rhombohedral LiCa$_{3}$RuO$_{6}$ [R$\bar{3}$c, rhombohedral] was studied in DFT (r2SCAN), where its largest spin moment within a sphere equals 1.54 μB, its mean spin splitting in the top 1 eV of filled states equals 0.012 eV, its mean spin splitting in the bottom 1 eV of empty states equals 0.008 eV and its best other order less best altermagnet equals 13 meV per magnetic atom. K2Cu2UTe4 [C2/m] was studied in r²SCAN+rVV10, where its largest spin moment within a sphere equals 2.27 μB.